[r2SCAN] underdense amorphous InGaZnO4 of density 5.24 g/cm³, O atom (bonded to 2 In and 1 Ga; 2.80 Å from the defect) at interstitial H (charge -1; as H on metal; nearest metals In at 1.9 Å, In at 2.1 Å, Ga at 3.1 Å, Zn at 3.3 Å and Zn at 3.5 Å) (remark: such values missed their lab check; a learned potential made the glass; usually not the lowest form at this charge): ¹⁷O QCC (C_Q) = 5.28 MHz, EFG asymmetry parameter η = 0.64